formula, symmetry, case, theory, remark, result, measured
Hf2Zr2S5Te3, Pm, -, SCAN+rVV10, doubtful: it includes the strain energy of another functional's geometry, energy of formation -1.48 eV per atom, -
Ga4In4As3Sb5, "Cm, No. 8", -, DFT-PBEsol, -, shear modulus (Hill average) 26.54 GPa; Young's modulus (Hill average) 67.86 GPa; Poisson's ratio (Hill average) 0.279; Vickers hardness (empirical estimate) 4.007 GPa, -
CsCdN3O6, R3, "neutral N vacancy, 33-atom cell", DFT (LDA), -, net spin moment of the cell 1 μB; largest spin moment on one atom 0.529 μB, -
Al2NiTb, "Cmcm, No. 63", -, DFT-PBEsol, -, net moment 1.55 μB per atom, "saturation moment per atom 1.75 μB (MgCuAl2 type, polycrystal, 2 K, in 90 kOe field, magnetization)"
CaY2O4, Cmcm, -, DFT-PBEsol, doubtful, hole mass (harmonic mean over directions) 1.291 m_e, -
CsNiC2N2Cl, I4/mmm, -, DFT-r2SCAN, -, largest spin moment on one atom 1.621 μB, -
Mg3S2Se(100) surface, "Immm, No. 71", 7.4 Å film, DFT-HSE06, -, calculated smallest direct gap 2.604 eV, -
Hf2N2Se(11-20) surface, "P6_3/mmc, No. 194", 3.6 Å film, DFT-PBEsol, -, surface energy 1.41 J/m², -